r2SCAN+rVV10//rev-vdW-DF2 predicts that CH3OH on Ru(0001) with 1.3 hfac nm⁻² preadsorbed (1.59 nm² cell, hfac: hexafluoroacetylacetonate) (remark: the same calculation in rev-vdW-DF2 missed its lab check on clean surfaces) has an adsorbate binding energy (negative = attractive) of -1.34 eV.
r2SCAN+rVV10 gives EtSH adsorbed on α-cristobalite SiO2(101) with 4.9 NH2 per nm² (coverage 0.61 per nm², intact) (remark: not checked against measurements; the surface is metastable, as it has a lower form) an electronic adsorption energy ΔE_ads, exothermic negative of -0.55 eV.
RPBE-D3//r2SCAN+rVV10 predicts that aniline adsorbed on Ge(111), with one H on each top Ge atom (coverage 0.80 per nm², intact) (remark: not checked against measurements) has an electronic adsorption energy ΔE_ads, exothermic negative of -0.41 eV.
rev-vdW-DF2//r2SCAN+rVV10 gives tBuNH2 adsorbed on Si(111), with one H on each top Si atom (coverage 0.87 per nm², intact) (remark: not checked against measurements) an electronic adsorption energy ΔE_ads, exothermic negative of -0.26 eV.